interstitial H near the interfaces of the ZrO2/SiO2 stack on Si(001), 1.4 Å into the amorphous ZrO2 from interface 3, the second interface of SiO2 with ZrO2, bonded to 1 O at charge +1, bonded to 2 Zr at charge -1, Fermi level at the VBM of Si, against H2 molecules by HISS (remark: one site in one model; the H stays a proton, with its electrons on the stack's own atoms; not checked against measurements) => E^f (q = 0) 0.91 eV
GaN in P6_3mc, F replacing N at a mixed edge–screw threading dislocation with an a+c Burgers vector, 1/3⟨11-23⟩ dislocation on (1-100), line parallel to [0001], energetically preferred core among those found, defect–defect distance along the line 10.4 Å by dielectric-dependent r²SCAN hybrid on r²SCAN geometries (remark: the same calculation in r2SCAN missed its lab check in Si; may not be converged with the cell's size) => defect–dislocation binding energy for q = +2, positive for attraction 2.76 eV
α-cristobalite SiO2(101) slab with 4.9 single Si–OH groups per square nanometer of surface, reaction O-H* + InEt3 → O-InEt2* + C2H6 (first ligand exchange), in-plane supercell area of 1.63 nm² by r²SCAN+rVV10 (remark: not checked against measurements) => E(pre-reaction complex) − E(surface) − E(gas-phase reactant) -1.04 eV, ΔE from infinitely separated reactants to infinitely separated products -2.12 eV, reaction energy from isolated reactants to adsorbed products (before desorption) -2.41 eV, gaseous product desorption energy 0.29 eV
amorphous In-Ga-Zn-O (In:Ga:Zn = 3:2:1), O atom (bonded to 2 In and 2 Ga; 2.43 Å from the defect) at an O vacancy holding two H (charge +2; as one H on metal and a hydroxyl; the missing O was bonded to 2 In and 2 Ga; nearest metals Ga at 1.7 Å, In at 2.3 Å, In at 2.4 Å, Ga at 2.6 Å and In at 3.5 Å) by LAK on r²SCAN geometries (remark: such values missed their lab check; a learned potential made the glass) => ¹⁷O C_Q -2.05 MHz
Si2Cl6 on hydroxylated m-HfO2 (-111) with 2.3 on-top OH, 2.3 bridging OH and 2.3 co-adsorbed H2O molecules per nm², coverage 0.76 × 10¹⁴ cm⁻², molecular state by rev-vdW-DF2//r²SCAN+rVV10 (remark: not checked against measurements; at best metastable, as a reacted form is lower in r2SCAN+rVV10; a bond of the surface opens) => adsorption energy, defined as E(adsorbate/surface) − E(surface) − E(free adsorbate) -1.32 eV
the transition state for diffusion of O into the Ni/Si-terminated NiSi(010) surface, axes b < a < c, 1.7 O atoms/nm², between its most stable site on the surface and that up to 2.15 Å deep by rev-vdW-DF2 (remark: a whole plane shifted sideways, so it may depend on the slab's size) => maximal displacement magnitude among host atoms 1.38 Å, energy penalty for host lattice deformation 2.91 eV
rocksalt-structured ZnO with 16.7% of its cation sites taken by Na and 16.7% by Ga, relaxed lattice parameters and positions (zero stress), one Zn32Na8Ga8O48 SQS, no configurational averaging by DFT (PBEsol) (remark: the same calculation in r2SCAN+rVV10 missed its lab check) => energy relative to the wurtzite-type (B4) structure 77.6 meV per formula unit
free-standing (001) slab of polar orthorhombic (Pca21) ZrO2 with 2 cation layers, polar c axis, 1×2 supercell, 1 O²⁻ added to the positive surface and as many removed from the negative surface per 53 Å² cell, surfaces labeled by the as-cut polarization by r²SCAN on r²SCAN+rVV10 geometries (remark: not checked against measurements; the film left that phase as it relaxed, and what it became depends on the search) => slab energy in excess of the bulk crystal divided by the total area of both surfaces 1.166 J/m^2, E − E(bulk monoclinic P21/c) 1021.2 meV per cation, vacuum level of the positively polarized surface relative to the negatively polarized surface 0.00 eV
amorphous In-Ga-Zn-O (In:Ga:Zn = 1:1:4), O atom (bonded to 1 In and 3 Zn; 2.75 Å from the defect) at an O vacancy holding one H (charge +1; as H on metal; the missing O was bonded to 1 In and 3 Zn; nearest metals Zn at 1.8 Å, Zn at 1.8 Å, Zn at 2.0 Å, In at 2.4 Å and Ga at 3.6 Å) by LAK on r²SCAN geometries (remark: such values missed their lab check; a learned potential made the glass) => ¹⁷O C_Q 3.71 MHz
Si(111) with adsorbed H covering the rest of the surface, loss peak (mostly the Si-H stretch of SiH bonded to three Si) in the infrared difference spectrum (after less before, reacting groups only, field normal to the surface, 20 cm-1 line width) of the step B2H6(g) → BH3* + BH3(g) (at two neighbouring top atoms (bare Si and bare Si)), in-plane cell area of 1.2 nm² by r²SCAN+rVV10 (remark: the product may have lower forms) => harm. freq. 2148 cm⁻¹
wurtzite ZnO in P63mc, N on O's site next to interstitial H, net spin 1 μB at charge +1 and 0 μB at charge 0, in a metastable form at charge 0 by HSE06 + one-dimensional multiphonon theory (remark: the carrier changes its orbital on the way; one vibration describes it poorly; other routes probably dominate; such values missed their lab check badly, and real capture can be far faster) => direct nonradiative multiphonon electron capture cross section at T = 300 K, initial charge state +1 5e-23 cm², direct nonradiative multiphonon electron capture cross section at T = 150 K, initial charge state +1 1.9e-23 cm², direct nonradiative multiphonon electron capture cross section at T = 450 K, initial charge state +1 2.1e-22 cm², nonradiative electron capture coefficient at 300 K, direct multiphonon emission, for a center initially in charge state +1 1.2e-15 cm³/s, activation energy of the electron capture cross-section near 300 K, charge state +1 0.07 eV
a shorted capacitor of polar (Pca21) Hf0.5Zr0.5O2 (001) between Si-ended CoSi2(001) electrodes, 8 cation planes thick, ordered alloy, fluorite-type CoSi2 strained to fit the film, abrupt single-domain model, polarization counted from cubic fluorite, with 1/2 H added for each outermost cation at its top interface, at the top electrode by PBEsol on r²SCAN+rVV10 geometries (remark: the same calculation in r2SCAN+rVV10 missed its lab check; the electrode is strained by up to 5.1%; includes any change in the interface's bonding) => change in electron Schottky barrier height on polarization reversal (P away from minus toward the electrode) 0.30 eV
aqueous-phase TS2 for Si-N bond dissociation of the silicon nitride cluster Si(NH2)2(OH)-N(SiH3)2 by H3PO4 accompanied by H3O⁺, 3 further explicit waters, etchant at 1 mol/L, its parts already together, associative path; at this point: H transfer by B3LYP-D4/C-PCM => d(Si–N) for the bond to the leaving group 1.737 Å, modulus of the imaginary frequency ω_i 214 cm⁻¹
clean Al(110) + 2.2 Br/nm², recoil ejection of AlBr from the surface, 0.90 nm² cell, 0 K, one simulation of a 2.786 eV kick along the outward normal to the whole AlBr unit, which is anchored by 7 Al-Al bonds and whose Al sits 2.31 Å below the top atom by r²SCAN molecular dynamics => highest force resisting detachment of AlBr from the surface 1.32 eV/Å, increase in AlBr height at maximum force F_max 1.04 Å, off-normal angle of the AlBr trajectory as it gets clear of the surface 13 degrees, in-plane translational energy of AlBr on leaving the surface 0.01 eV, internal kinetic energy E_kin,int of AlBr on clearing the surface 0.03 eV, kinetic energy in the slab upon escape of the AlBr species 0.15 eV
excess hydrogen atom in a-Ta50C25N25, averaged over cells, excluding ZPE by PBEsol on rescaled r²SCAN geometries (remark: not checked against measurements; a cell of the glass isn't fully settled; a learned potential made the glass) => energy change per atom on dissolving from H2 gas into the most stable site -0.58 eV
gaseous SiOI, name: iodooxosilicon by binary-encounter-Bethe (BEB) theory on G0W0 levels//ωB97X-D3(BJ) (remark: not checked against measurements) => electron-impact ionization rate constant (Maxwellian EEDF, T_e = 2 eV) 3.1e-16 m³/s, electron-impact ionization rate constant (Maxwellian EEDF, T_e = 3 eV) 2.5e-15 m³/s, electron-impact ionization rate constant (Maxwellian EEDF, T_e = 5 eV) 1.6e-14 m³/s, electron-impact ionization rate constant (Maxwellian EEDF, T_e = 10 eV) 7.6e-14 m³/s
Ru in Fm-3m, tensile axis [111], superimposed isotropic tension held at 2 GPa, remaining stresses relaxed, with the hydrostatically expanded crystal as the stress and strain reference by DFT (r2SCAN) (remark: past the first instability in r2SCAN) => transverse strain perpendicular to the loading direction and to [1-10] at 5% tensile strain -0.8 %, transverse strain perpendicular to the loading direction and to [1-10] at 7.5% tensile strain -1.1 %, transverse strain perpendicular to the loading direction and to [1-10] at 10% tensile strain -1.4 %, transverse strain perpendicular to the loading direction and to [1-10] at 12.5% tensile strain -1.7 %, transverse strain perpendicular to the loading direction and to [1-10] at 15% tensile strain -2.0 %, transverse strain perpendicular to the loading direction and to [1-10] at 17.5% tensile strain -2.3 %
bare amorphous InGaZnO4, band of the symmetric C-H stretch of CH3 bonded to Ga (one mode per cell) at the reacting site before the step AlMe2* → AlMe* + Me* (earlier: AlMe3 monomer dissociates at its bond to Me), in-plane cell area of 1.2 nm² by rev-vdW-DF2 (remark: not checked against measurements; one small patch, and a learned potential made the glass) => out-of-plane IR intensity per cell 1.3 km/mol
alpha-Al2O3 in R-3c, Re on Al's site, net spin 2 μB at charge 0 and 1 μB at charge -1 by DD-r²SCAN => (0/-) acceptor level above the valence band 7.17 eV, (0/-) acceptor level below the conduction band 2.98 eV
Ti(C6H6)2 on Si-terminated C54 TiSi2(111) with 8.8 preadsorbed Cl atoms per nm², in-plane cell area 1.82 nm² by rev-vdW-DF2 (remark: the surface itself rearranges; an adsorbed state may be short-lived; the layer has a lower arrangement that the search missed; may include a further rebuilding of the surface) => Bader net charge Q_ads 0.95 e, work-function difference between the surface with and without the adsorbate -1.60 eV, highest-frequency harmonic mode of the adsorbate 3131 cm⁻¹
monoclinic Ga2O3, Br_O, 3-fold Ga-coordinated O site, mean distance 1.91 Å, total magnetic moment 0 μB for q = +3 and 1 μB for q = +2 by HISS (remark: one charge is never the lowest (negative U)) => offset ΔQ of the potential energy curve minima for charge states +3 and +2 6.08 amu^½ Å, maximum ionic displacement between the +3 and +2 charge states 0.70 Å
additional W atom in carbon-doped oxide (SiCOH) with one methyl per Si atom, lowest-energy site per supercell, averaged over supercells by DFT (r2SCAN) (remark: not checked against measurements; the glass is a bond-switching model) => (2+/+) double donor level above the valence band 0.94 eV, (+/0) donor level above the valence band 2.31 eV
amorphous In-Ga mixed oxide with a molar In-to-Ga ratio of 3:1, O atom (bonded to 4 In; 2.79 Å from the defect) at an O vacancy with one H 2.3 Å away (charge -1; as H on metal; the missing O was bonded to 3 In; the metals nearest to the vacant site are In at 1.3 Å, In at 2.0 Å, In at 2.5 Å, In at 3.7 Å and In at 3.8 Å) by DFT (r2SCAN) (remark: such values missed their lab check; a learned potential made the glass; the structure isn't a minimum in HSE06; it may ionize in a larger cell; metals trap two of the electrons, and in HSE06 such forms are almost never as stable as charge +1) => ¹⁷O C_Q -3.39 MHz, asymmetry η_Q of the quadrupole coupling tensor 0.54
aqueous cleavage of the Al-O bond of Al(OH)2(H2O)-OSi(OH)3 (a cluster model of a silicate of Al) by water (helped by NH3), hydrolysis in 1 M etchant with 3 extra explicit solvent waters by PBE0-D3(BJ)/SMD//B3LYP-D4 (remark: this method missed its lab check; the metal has fewer neighbors than in many solids, so may react far more easily than its film; the metal may hold too few waters; ωB97M-V's barriers on metals are below measured ones; forms with a further bridge, which can be much lower, were left out) => activation free energy at 25 °C (largest rise from the reactants or any earlier minimum) 73.7 kJ mol⁻¹, log10 of the pseudo-first-order Eyring rate constant per bond in s⁻¹ at 25 °C and 1 mol/L etchant -0.1